First-principles data

SiO2 in non-crystalline form, reaction Si-O + H2O → Si-OH + H-O of one molecule with one Si-O bond, at one 1.65 Å bond picked for a low product, with the attacked Si bonded to 4 O, and the leaving O to 2 Si at an angle of 157° to the bond by r2SCAN+rVV10 (remark: this method missed its lab check on reaction energies; a learned potential made the glass) → free energy of reaction (each gas at 1 bar, 25 °C) -0.34 eV, free energy of reaction (each gas at 1 bar, 400 °C) 0.27 eV, free energy of reaction (each gas at 1 bar, 900 °C) 1.03 eV
amorphous InGaZnO4, O atom (bonded to 2 In and 1 Ga; 3.29 Å from the defect) at an O vacancy holding two H (charge +2; as one H on metal and a hydroxyl; the missing O was bonded to 2 In, 1 Ga and 1 Zn; nearest metals In at 2.0 Å, Zn at 2.1 Å, Ga at 2.3 Å, In at 2.8 Å and Zn at 3.2 Å) by LAK on r2SCAN geometries (remark: such values missed their lab check; a learned potential made the glass) → quadrupole coupling C_Q of ¹⁷O 5.84 MHz